Calculated properties

| crystal | space group | system | functional | remark | result |
|---|---|---|---|---|---|
| L12 FeNi₃ | - | - | PBEsol+DMFT | - | largest lasting moment of a d shell in the paramagnet 2.565 μB; largest instantaneous moment of a d shell 2.774 μB |
| Co₃Mo | Pmmn, no. 59 | - | PBEsol+DMFT | - | largest lasting moment of a d shell in the paramagnet 0.374 μB; largest instantaneous moment of a d shell 1.764 μB; mass enhancement of the quasiparticles 1.564 |
| CoCrGe | P6₃/mmc, no. 194 | - | PBEsol+DMFT | - | largest lasting moment of a d shell in the paramagnet 2.921 μB; largest instantaneous moment of a d shell 3.304 μB |
| antiperovskite PtMn₃N | - | - | PBEsol+DMFT | not the ground state | largest lasting moment of a d shell in the paramagnet 3.559 μB; largest instantaneous moment of a d shell 3.732 μB |
| MgMnTeO6 | P312 | - | PBEsol+DMFT | not the ground state | largest lasting moment of a d shell in the paramagnet 2.946 μB; largest instantaneous moment of a d shell 3.147 μB |
| Al₂RuW | Ama2, no. 40 | with the lattice vectors of WRuIr₂ | PBEsol+DMFT | - | largest lasting moment of a d shell in the paramagnet 0.047 μB; largest instantaneous moment of a d shell 1.503 μB; mass enhancement of the quasiparticles 1.060 |
| ZnMnCl₂ | C2/m, no. 12 | with the lattice vectors of MnHgCl₂ | PBEsol+DMFT | - | largest lasting moment of a d shell in the paramagnet 4.857 μB; largest instantaneous moment of a d shell 4.871 μB |
| LaRh2Si2C | I4/mmm | - | PBEsol+DMFT | - | largest lasting moment of a d shell in the paramagnet 0.000 μB; largest instantaneous moment of a d shell 1.151 μB; mass enhancement of the quasiparticles 1.035 |
| β-TiBr₃ | - | under an applied pressure of 1 GPa | PBEsol+DMFT | - | largest lasting moment of a d shell in the paramagnet 0.498 μB; largest instantaneous moment of a d shell 1.447 μB; mass enhancement of the quasiparticles 1.517 |
| MgVO3 | Cmcm | -1% uniaxial strain along [001] | PBEsol+DMFT | - | largest lasting moment of a d shell in the paramagnet 1.011 μB; largest instantaneous moment of a d shell 1.585 μB |
| Zr3Ru | Immm | - | PBEsol+DMFT | - | largest lasting moment of a d shell in the paramagnet 0.000 μB; largest instantaneous moment of a d shell 1.487 μB; mass enhancement of the quasiparticles 1.017 |
| MoW₂ | Fmmm, no. 69 | - | PBEsol+DMFT | - | largest lasting moment of a d shell in the paramagnet 0.077 μB; largest instantaneous moment of a d shell 1.729 μB; mass enhancement of the quasiparticles 1.038 |
| RuLaNaH₆ | F-43m, no. 216 | [001]–[110] shear strain: +2.25% | PBEsol+DMFT | - | largest lasting moment of a d shell in the paramagnet 0.000 μB; largest instantaneous moment of a d shell 1.287 μB |
| CuS₂ | Pnnm, no. 58 | - | PBEsol+DMFT | - | largest lasting moment of a d shell in the paramagnet 0.021 μB; largest instantaneous moment of a d shell 0.476 μB; mass enhancement of the quasiparticles 1.016 |
| Mg2TiO4 | P-3m1 | +3% shear strain between [1-100] and [0001] | PBEsol+DMFT | - | largest lasting moment of a d shell in the paramagnet 0.040 μB; largest instantaneous moment of a d shell 1.223 μB |
| SnRuCo₂ | Fm-3m, no. 225 | - | PBEsol+DMFT | - | largest lasting moment of a d shell in the paramagnet 0.980 μB; largest instantaneous moment of a d shell 1.650 μB; mass enhancement of the quasiparticles 2.699 |
| InNb₃ | Pm-3n, no. 223 | - | PBEsol+DMFT | - | largest lasting moment of a d shell in the paramagnet 0.210 μB; largest instantaneous moment of a d shell 1.754 μB; mass enhancement of the quasiparticles 1.154 |
| PbIrV | F-43m, no. 216 | - | PBEsol+DMFT | - | largest lasting moment of a d shell in the paramagnet 0.127 μB; largest instantaneous moment of a d shell 1.940 μB |
| Li2MnSnSe4 | I-4 | +3% biaxial strain in the (001) plane, other dimensions held | PBEsol+DMFT | - | largest lasting moment of a d shell in the paramagnet 4.822 μB; largest instantaneous moment of a d shell 4.840 μB |
| L12 TiPt3 | Pm-3m | - | PBEsol+DMFT | - | largest lasting moment of a d shell in the paramagnet 0.110 μB; largest instantaneous moment of a d shell 1.553 μB; mass enhancement of the quasiparticles 1.078 |
| NiNO₂F₆ | Cmmm, no. 65 | under an applied pressure of 1.5 GPa | PBEsol+DMFT | - | largest lasting moment of a d shell in the paramagnet 0.929 μB; largest instantaneous moment of a d shell 1.528 μB |
| TiTaSi2 | P2/m | - | PBEsol+DMFT | - | largest lasting moment of a d shell in the paramagnet 0.168 μB; largest instantaneous moment of a d shell 1.615 μB; mass enhancement of the quasiparticles 1.081 |
| Ti₂TaHfN₄ | I4/mmm, no. 139 | - | PBEsol+DMFT | - | largest lasting moment of a d shell in the paramagnet 0.143 μB; largest instantaneous moment of a d shell 1.462 μB; mass enhancement of the quasiparticles 1.164 |
| α-VSr₂O₄ | I4/mmm, no. 139 | +3% equibiaxial strain in (001), other strain components zero | PBEsol+DMFT | - | largest lasting moment of a d shell in the paramagnet 0.777 μB; largest instantaneous moment of a d shell 1.576 μB; mass enhancement of the quasiparticles 2.271 |